compound; symmetry; system; experimental value; theory; remark; result
CaPt₂Al; No. 63; -; -; r2SCAN; -; calculated band gap Eg 0.00 eV
Si4P2S5; P42/mcm; -; -; HSE06; -; "calculated minimum direct energy gap 3.60 eV; crystallographic density Dx 1.30 g/cm3; energy relative to the most stable decomposition products 16 meV atom⁻¹"
vulcanite (CuTe); Pmmn; -; density 7.1 g/cm³ (vulcanite, calculated from unit cell, X-ray); vdW-DF-cx; -; "crystallographic density Dx 7.24 g/cm3; energy relative to the most stable decomposition products -3 meV atom⁻¹; density of states at the Fermi energy 0.37 per eV per atom"
Mn₂Rh₂Sb; No. 129; -; -; r2SCAN; -; magnetic moment per atom 1.83 μB per atom
calcium silicon nitride; No. 19; -; -; r2SCAN; -; "crystallographic density Dx 3.24 g/cm3; energy relative to the most stable decomposition products -68 meV atom⁻¹; cohesive energy 5.53 eV/atom"
TlLuO₂(10-17); No. 166; -; -; r2SCAN; perhaps lowered by a distortion; surface formation energy 0.41 J/m2
Hf2ON2; P1; -; -; r2SCAN+rVV10; -; E_form -2.53 eV/atom
AuInO2; Cmcm; -; -; r2SCAN; -; V/N 14.8 A^3/atom
ZrAl₁₂; No. 148; -; -; r2SCAN; -; magnetic moment per atom 0.00 μB per atom
Y₃Bi₂I₂; No. 166; -; -; r2SCAN+D4; -; E_form -1.31 eV/atom
Mg₃WO₆; No. 146; -; -; r2SCAN; -; calculated minimum direct energy gap 3.92 eV
RbLiO; Cmce; (100) surface; -; DD-RSH-CAM, as a correction to r2SCAN; -; "ionization energy (IE) calculated with the DD-RSH-CAM hybrid functional 3.12 eV; EA (DD-RSH-CAM) -2.41 eV"
CaN₄; No. 141; -; -; r2SCAN+rVV10; -; "crystallographic density Dx 2.14 g/cm3; energy relative to the most stable decomposition products 76 meV atom⁻¹; cohesive energy 4.65 eV/atom; density of states at the Fermi energy 0.40 per eV per atom"
La7Rh6; P63/m; -; -; r2SCAN; -; incompressibility 61 GPa
CdNi₂O₄; No. 141; -; -; HSE06; the magnetic order is undecided; magnetic moment per atom 0.00 μB per atom
ferrous carbonate; No. 15; -; -; r2SCAN+U; -; magnetic moment per atom 0.00 μB per atom
ZnBeGaPN₄; No. 7; -; -; HSE06; -; V/N 9.5 A^3/atom
In₄Nb₇Mo₅O₂₄(010); No. 6; -; -; r2SCAN; -; surface formation energy 0.10 J/m2
La2WO6; Fddd; -; La2WO6 (phase not stated): formation enthalpy -2807 kJ/mol; r2SCAN; -; E_form -3.08 eV/atom
trizirconium tetranitride; No. 65; -; Zr3N4 (cubic, I-43d): bulk modulus 224 GPa; r2SCAN; -; incompressibility 197 GPa
wurtzite BeSe; P63mc; -; "BeSe (F-43m): cohesive energy 725 kJ/mol, or 3.76 eV per atom (heats of formation); BeSe (sphalerite, F-43m): density 4.315 g/cm³"; r2SCAN+rVV10; -; "crystallographic density Dx 4.25 g/cm3; energy relative to the most stable decomposition products 8 meV atom⁻¹; cohesive energy 4.23 eV/atom"
Mg₁₃Cd₄Al₁₂; No. 217; -; -; r2SCAN; -; V/N 19.9 A^3/atom
Ba₃Ti₂O₇; No. 139; -; -; r2SCAN; -; "crystallographic density Dx 6.01 g/cm3; energy relative to the most stable decomposition products 8 meV atom⁻¹; cohesive energy 6.26 eV/atom"
scandium(III) molybdate; No. 230; -; -; HSE06; -; "calculated minimum direct energy gap 5.11 eV; calculated band gap with SOC 5.05 eV"
CaGa25SnAs27; R3m; -; -; r2SCANh; -; calculated band gap Eg 1.17 eV
GaCrMo₂O₈; No. 71; -; -; HSE06; -; "maximum on-site magnetic moment 2.40 μ_B; net magnetization 0.00 T; E(lowest non-FM order) − E(FM) -7 meV per magnetic atom"
BaCu₂Te₂; No. 62; -; -; HSE06+D3; -; "calculated minimum direct energy gap 1.15 eV; calculated band gap with SOC 0.99 eV; crystallographic density Dx 7.08 g/cm3; energy relative to the most stable decomposition products -29 meV atom⁻¹"
Nb₃Te₂I₆; No. 156; -; -; r2SCAN+D4; the magnetic order is undecided; "maximum on-site magnetic moment 0.32 μ_B; net magnetization 0.03 T; absolute spin polarisation at the Fermi level 83 %; E(lowest non-FM order) − E(FM) 0.0 meV per magnetic atom"
Cs₄Li₄CrMo₃O₁₆; No. 215; -; -; r2SCAN; -; electronic contribution to the dielectric constant from r2SCAN 2.53
SrLaPd₂; No. 59; -; -; r2SCAN; -; "crystallographic density Dx 6.86 g/cm3; energy relative to the most stable decomposition products 6 meV atom⁻¹; cohesive energy 4.22 eV/atom; density of states at the Fermi energy 0.65 per eV per atom"
Co₁₆CP₁₅; No. 8; -; -; PBEsol; -; E_form -0.63 eV/atom
FeNiP₆; No. 33; -; -; r2SCAN; -; magnetic moment per atom 0.00 μB per atom